Simulation summary

Fe7Co (Fm-3m) by HISS (remark: doubtful: it includes the strain energy of another functional's geometry) → mixing enthalpy (reference states: Fe and Co, both in space group Fm-3m) -1597 meV per atom
FeCo3 (Pm-3m) by MEAM (force field) (remark: doubtful: the cell and its end members may not have kept one structure) → mixing enthalpy (reference states: Fe and Co, both in space group Fm-3m) -53.17 meV per atom